Formula & Symmetry & Theory & Remark & Result \\
\hline
PtCu$_6$Au & P4/mmm, tetragonal & r2SCAN & - & d$_{NN}$(Cu–Cu) 2.60 Å; nearest-neighbour bond length d(Pt–Cu) 2.60 Å; nearest-neighbour bond length d(Cu–Au) 2.63 Å \\
Mn$_4$CrO$_8$ & C2/m, monoclinic & r2SCAN+U & - & elastic stiffness constant C$_{46}$ -3.1 GPa \\
Ba$_2$Ni$_2$Ir & R$\bar{3}$m, rhombohedral & r2SCAN+rVV10 & - & elastic stiffness constant C$_{11}$ 131 GPa; elastic stiffness constant C$_{12}$ 50.2 GPa; elastic stiffness constant C$_{13}$ 2.5 GPa; elastic stiffness constant C$_{33}$ 36.2 GPa; elastic stiffness constant C$_{44}$ -0.1 GPa; elastic stiffness constant C$_{14}$ -0.1 GPa \\
Na2MgZnSb2 & Ibam & r2SCAN+rVV10 & - & atomic volume 25.4 A^3/atom \\
C14H14N2O4 & P-1 & r2SCAN+rVV10 & - & mean net atomic charge of C from Bader analysis 0.39 e; mean net atomic charge of H from Bader analysis 0.16 e; mean net atomic charge of O from Bader analysis -1.26 e; mean net atomic charge of N from Bader analysis -1.34 e \\
YAgIn & P$\bar{6}$m2, hexagonal & r2SCAN & metallic, and in good metals electrons carry most of the heat & ratio of bulk modulus to shear modulus 1.94; longitudinal sound velocity 4.07 km s⁻¹; v$_t$ 2.25 km s⁻¹; mean acoustic wave velocity 2.51 km s⁻¹; θ$_D$ 260 K; minimum lattice thermal conductivity 0.58 W/(m·K) \\
Sc4AlC2Bi & P-6m2 & r2SCAN & - & wavelength at the reflectance minimum 410 nm; minimum reflectance of the dip 36 % \\
Mg$_{14}$CuAl & P$\bar{6}$m2, hexagonal & r2SCAN & - & volume-normalised absorption cross-section of a small spherical particle in water over 400–700 nm 5.1 μm²/μm³; volume-normalised absorption cross-section of a small spherical particle in water over 700–1350 nm 1.3 μm²/μm³ \\